| crystal | case | functional | B displacement from the ideal lattice site [angstrom] |
|---|---|---|---|
| monoclinic gallium oxide | boron on the gallium site, neutral defect, B off-center at the tetrahedral Ga site | r2SCAN | 0.57 |